First-principles data

## O2IF in Cc, no. 9
TASK results
me*: 0.75 m₀

## Na4SrTe2F2 in P4/mmm, no. 123
rev-vdW-DF2 results
me*: 0.38 m₀

## Mg2ZrPbO6 in R3, +3% biaxial strain in the (0001) plane, other dimensions held
PBEsol results
me*: 0.48 m₀

## SnGa4O7 in Pc, no. 7
HSE06 results
me*: 0.64 m₀

## LiZrRhSn in F-43m, no. 216
HSE06 results
me*: 2.23 m₀

## AgHS in Aem2
PBEsol+D3(BJ) results
me*: 0.45 m₀

## Al3GaGe4Se4 in C2/m, no. 12
HLE16 results
me*: 0.25 m₀

## Sn4H8N2S2 in C2/c, no. 15, +1% (001) biaxial strain
r2SCAN+rVV10 results
me*: 0.66 m₀

## C6H4ClNO2 in P-1, at 1.5 GPa
r2SCAN+D3(BJ) results
me*: 1.26 m₀

## C7H5Br2NO2 in P-1, at 2 GPa
r2SCAN+D3(BJ)-ATM results
remark: doubtful
me*: 4.91 m₀

## LaSn2BiO6 in R-3, +1.5% uniaxial strain along [11-20]
PBEsol results
me*: 0.97 m₀

## ordered Hg0.5Mg0.5S in R3m, no. 160
AM05 results
me*: 0.12 m₀

## C6Cl4S6Ru2 in C2/m, no. 12, under 2 GPa
r2SCAN+rVV10 results
remark: doubtful
me*: 0.91 m₀

## BaLi4Se3 in Cmcm
r²SCAN results
remark: doubtful
me*: 0.63 m₀

## C2H4O2SSe in Pc, no. 7, under 1.5 GPa
LDA results
me*: 0.90 m₀

## MgMn3Te4 in P-43m, no. 215
r²SCAN results
remark: not the ground state
me*: 2.37 m₀

## C10H8N2 in P21/c, no. 14, under 3 GPa
HSE06+D3 results
me*: 3.78 m₀

## C4H10N2O4 in Pccn, no. 56
r2SCAN+D3(BJ)-ATM results
me*: 2.95 m₀

## ordered GeS1.5Se0.5 in Pm, no. 6
r2SCAN+D3(BJ) results
remark: doubtful
me*: 0.44 m₀

## SiN2 in Pa-3, -1.2% biaxial strain in the (001) plane
SCAN+rVV10 results
me*: 0.66 m₀

## RbCN in R3m, no. 160
r²SCAN results
me*: 0.85 m₀

## Mg4Te2I3Br in Cm, no. 8
HSE06+D3(BJ) results
remark: doubtful
me*: 0.33 m₀

## Na4TeO5 in I4, no. 79, +0.5% (110) biaxial strain
PBEsol results
me*: 0.46 m₀

## fcc Ar in Fm-3m, no. 225, under 6 GPa
sX-LDA results
me*: 0.45 m₀
observed: Ar (solid, Fm-3m) at ambient pressure: electron mass 0.45 m_e (from Wannier series of CH3I impurity, impurity exciton spectra)

## TiO2-B, applied [001]–[010] shear of +4.5%
LDA results
me*: 1.92 m₀
observed: unstrained TiO2 (anatase, I41/amd): electron mass 1 m_e (smallest effective mass, slightly oxygen-deficient)

## MgCdHg4S6 in Cm, no. 8, -0.8% uniaxial strain parallel to [100]
PBEsol results
me*: 0.05 m₀

## CrSeBr in C2/m, on the lattice of CrTeBr
HSE06 results
me*: 0.56 m₀

## Sc2In2GaN5 in R3m, no. 160, under 20 GPa
SCAN results
me*: 0.56 m₀

## Hf2CN4 in P-3m1, no. 164, +1% (0001) biaxial strain
r²SCAN results
me*: 0.90 m₀

## post-perovskite CaPtO3, applied [100]–[010] shear of +0.75%
r²SCAN results
remark: doubtful: the differences between the cells may be largely numerical noise or rounding
me*: 1.08 m₀

## Sr2SnO4 in P42/ncm, no. 138, +2.4% (001) biaxial strain
PBEsol results
me*: 0.40 m₀

## BeCd4S5 in I-4, +2.25% biaxial strain in the (001) plane
r²SCAN results
me*: 0.19 m₀